Calculated properties

* F2 Li2 O6 Se1 Te1 (Cm): vdW-DF3-opt2 calculated band gap Eg 2.4 eV
* Ge2 La1 Ni2 Zr1 (P3̄m1): HSEsol+SOC atomic volume 18 Å3/atom
* Ba1 S1 Se1 Sr1 (R3m): DFT (r2SCAN) atomic volume 32 Å3/atom
* Al4 As4 Co1 Se1 (R3m): DFT (LDA) average DOS within approximately ±0.2 eV of the Fermi level 0.457 states/eV per atom, spin polarisation near the Fermi level -59.10 %, maximum spin magnetic moment on a single atom 2.132 Bohr magnetons
* Mo2 Sb1 Ti1 (P4₂/mmc): SevenNet-0 (machine-learned potential) bulk modulus B0 205 GPa
* As3 Ga3 In1 Sb1 (Amm2), at 0.5 GPa: DFT (r2SCAN) calculated band gap Eg 0.3 eV
* tin(IV) fluoride (I4̄3m): WC calculated band gap Eg 2.8 eV
* Al1 Ga2 In1 N2 P2 (Pmm2): DFT-PBEsol atomic volume 16 Å3/atom
* Cu1 Ga1 Ir1 Pd1 (F4̄3m): DFT (r2SCAN) lattice constant a 5.995 Å, ρ 13.32 g/cc, mean distance to the closest neighbouring atom 2.596 Å
* Hg3 Se7 Zn4 (R3): r2SCAN+rVV10 electron effective mass 0.06 m_e
* As1 Au1 (P2₁/m): hybrid DFT (HSE06) (remark: doubtful: it includes the strain energy of another functional's geometry) formation enthalpy 0.2 eV atom⁻¹
* Ag1 Bi1 F4 (I4₁/amd), +1.6% biaxial strain in the (001) plane: DFT-PBEsol strain energy per atom 2.718 meV per atom, ⟨σ∥⟩ (tension positive) 1.800 GPa
* calcium peroxide (Pa3̄): DFT-PBEsol formation enthalpy -2.0 eV atom⁻¹; vs measured: CaO2 (I4/mmm): formation enthalpy = -157.5 kcal/mol
* Br6 In2 Pb1 (R3): HSEsol calculated band gap Eg 2.8 eV
* Al2 N1 P1 (Pmn2₁): DFT (LDA) (remark: doubtful: the gap is so narrow that the bands may be inverted) hole eff. mass (directional harmonic avg.) 0.344 m_e
* Ag2 Ba1 S2 (I4₁/amd): MVS calculated minimum direct band gap 2.764 eV